{"compound": "Yb-211 (BaCuO5Yb2)", "method": "revPBE+D3", "net magnetization [μ_B/atom]": 0.1}
{"compound": "As2Na2OTi2", "space_group": "No. 139", "method": "hybrid DFT (HSE06)", "remark": "in its own antiferromagnetic order", "net magnetization [μ_B/atom]": 0.0}
{"compound": "Ru2Si2U", "space_group": "No. 139", "method": "MS2", "remark": "in its own antiferromagnetic order", "net magnetization [μ_B/atom]": 0.0}
{"compound": "Mn5O12Si3 garnet", "method": "hybrid DFT (HSE06)", "net magnetization [μ_B/atom]": 1.1}